formula, space group, method, result
CrMnFe2, P4mm, r²SCAN, avg. Bader vol. (Cr) 12.1 Å3; avg. Bader vol. (Mn) 12.6 Å3; avg. Bader vol. (Fe) 12.6 Å3
MgPt7Ge2, I4/mmm, r²SCAN, avg. Bader vol. (Mg) 5.0 Å3; avg. Bader vol. (Pt) 19.1 Å3; avg. Bader vol. (Ge) 10.7 Å3
Ga2GeSe6, C2/c, r2SCAN+rVV10, avg. Bader vol. (Ga) 14.7 Å3; avg. Bader vol. (Ge) 16.4 Å3; avg. Bader vol. (Se) 34.6 Å3
Sr2Cu3AuGe4, P-4m2, r²SCAN, avg. Bader vol. (Sr) 18.0 Å3; avg. Bader vol. (Cu) 16.1 Å3; avg. Bader vol. (Au) 23.7 Å3; avg. Bader vol. (Ge) 20.8 Å3
Pd2TiIn, P4/mmm, r²SCAN, avg. Bader vol. (Pd) 19.6 Å3; avg. Bader vol. (Ti) 9.8 Å3; avg. Bader vol. (In) 17.9 Å3
BaZnAs, C2/m, r2SCAN+rVV10, avg. Bader vol. (Ba) 28.9 Å3; avg. Bader vol. (Zn) 20.8 Å3; avg. Bader vol. (As) 37.0 Å3
marcasite-type MnSb2, Pnnm, r²SCAN, avg. Bader vol. (Mn) 13.8 Å3; avg. Bader vol. (Sb) 29.6 Å3
CaYCuZn, F-43m, r²SCAN, avg. Bader vol. (Ca) 14.0 Å3; avg. Bader vol. (Y) 18.3 Å3; avg. Bader vol. (Cu) 27.6 Å3; avg. Bader vol. (Zn) 28.4 Å3
(Br5)(AsF6), C2/c, r2SCAN+rVV10, avg. Bader vol. (As) 5.0 Å3; avg. Bader vol. (Br) 31.6 Å3; avg. Bader vol. (F) 15.4 Å3
Mg2Ag8Ga, C2/m, r²SCAN, avg. Bader vol. (Mg) 6.3 Å3; avg. Bader vol. (Ag) 20.3 Å3; avg. Bader vol. (Ga) 15.7 Å3
CsPbYBr6, P312, r2SCAN+rVV10, avg. Bader vol. (Cs) 40.6 Å3; avg. Bader vol. (Pb) 25.5 Å3; avg. Bader vol. (Y) 14.9 Å3; avg. Bader vol. (Br) 43.8 Å3
Ba2SrCa3, Cmmm, r²SCAN, avg. Bader vol. (Ba) 45.7 Å3; avg. Bader vol. (Sr) 37.6 Å3; avg. Bader vol. (Ca) 62.5 Å3
BaMgAuZn2, Imm2, r²SCAN, avg. Bader vol. (Ba) 27.1 Å3; avg. Bader vol. (Mg) 8.5 Å3; avg. Bader vol. (Au) 33.8 Å3; avg. Bader vol. (Zn) 24.4 Å3
Rh5AgGa4, P4/mmm, r²SCAN, avg. Bader vol. (Rh) 16.2 Å3; avg. Bader vol. (Ag) 16.0 Å3; avg. Bader vol. (Ga) 10.6 Å3
C26H32N8O6S2, P-1, r2SCAN+rVV10, avg. Bader vol. (C) 9.6 Å3; avg. Bader vol. (H) 5.9 Å3; avg. Bader vol. (O) 16.2 Å3; avg. Bader vol. (N) 15.7 Å3; avg. Bader vol. (S) 5.8 Å3
β-NbH, -, r²SCAN, avg. Bader vol. (Nb) 16.0 Å3; avg. Bader vol. (H) 4.8 Å3
Fr2GeTe3O12, R-3m, r²SCAN, avg. Bader vol. (Fr) 34.4 Å3; avg. Bader vol. (Ge) 6.0 Å3; avg. Bader vol. (Te) 8.4 Å3; avg. Bader vol. (O) 13.1 Å3
Ti4Ru3Cu, Pmmm, r²SCAN, avg. Bader vol. (Ti) 9.6 Å3; avg. Bader vol. (Ru) 20.3 Å3; avg. Bader vol. (Cu) 16.0 Å3
Ag2Au8In3, C2/m, r²SCAN, avg. Bader vol. (Ag) 16.2 Å3; avg. Bader vol. (Au) 20.7 Å3; avg. Bader vol. (In) 16.9 Å3
Y4In5, P63/mcm, r²SCAN, avg. Bader vol. (Y) 18.4 Å3; avg. Bader vol. (In) 33.2 Å3
Zr3NiIrAuZn3, P-6, r²SCAN, avg. Bader vol. (Zr) 14.1 Å3; avg. Bader vol. (Ni) 18.1 Å3; avg. Bader vol. (Ir) 24.3 Å3; avg. Bader vol. (Au) 22.7 Å3; avg. Bader vol. (Zn) 14.9 Å3
C12H12Br4O2, C2/c, r2SCAN+rVV10, avg. Bader vol. (C) 8.8 Å3; avg. Bader vol. (H) 6.5 Å3; avg. Bader vol. (O) 13.3 Å3; avg. Bader vol. (Br) 35.3 Å3
Zr3Co8Ga, R3m, r²SCAN, avg. Bader vol. (Zr) 13.4 Å3; avg. Bader vol. (Co) 13.3 Å3; avg. Bader vol. (Ga) 15.2 Å3
Rb2LiPbBr5, Cmc21, r2SCAN+rVV10, avg. Bader vol. (Rb) 28.1 Å3; avg. Bader vol. (Li) 4.0 Å3; avg. Bader vol. (Pb) 25.6 Å3; avg. Bader vol. (Br) 42.6 Å3
MgRhGe4, I4/mcm, r²SCAN, avg. Bader vol. (Mg) 6.1 Å3; avg. Bader vol. (Rh) 18.6 Å3; avg. Bader vol. (Ge) 20.3 Å3
CsHg2MnBr8, P-1, r2SCAN+U+rVV10, avg. Bader vol. (Cs) 37.8 Å3; avg. Bader vol. (Hg) 24.2 Å3; avg. Bader vol. (Mn) 10.8 Å3; avg. Bader vol. (Br) 34.7 Å3
ScNiAl3, P21/m, r²SCAN, avg. Bader vol. (Sc) 12.7 Å3; avg. Bader vol. (Ni) 27.8 Å3; avg. Bader vol. (Al) 13.4 Å3
ordered Ba0.25Sr0.5Ca0.25In, R-3m, r²SCAN, avg. Bader vol. (Ba) 29.6 Å3; avg. Bader vol. (Sr) 21.9 Å3; avg. Bader vol. (Ca) 17.0 Å3; avg. Bader vol. (In) 44.4 Å3
RbAsP2O8, P-3, r²SCAN, avg. Bader vol. (Rb) 27.3 Å3; avg. Bader vol. (As) 5.5 Å3; avg. Bader vol. (P) 2.8 Å3; avg. Bader vol. (O) 15.0 Å3
Ca2Rh3Au, R-3m, r²SCAN, avg. Bader vol. (Ca) 13.0 Å3; avg. Bader vol. (Rh) 20.5 Å3; avg. Bader vol. (Au) 22.5 Å3
CaYAuTe3, Cmcm, r2SCAN+rVV10, avg. Bader vol. (Ca) 15.3 Å3; avg. Bader vol. (Y) 16.1 Å3; avg. Bader vol. (Au) 25.7 Å3; avg. Bader vol. (Te) 38.6 Å3
C16H26Cl4N2O8Pt, P-1, r2SCAN+rVV10, avg. Bader vol. (N) 8.4 Å3; avg. Bader vol. (H) 4.4 Å3; avg. Bader vol. (Pt) 21.0 Å3; avg. Bader vol. (C) 8.5 Å3; avg. Bader vol. (O) 17.3 Å3; avg. Bader vol. (Cl) 27.6 Å3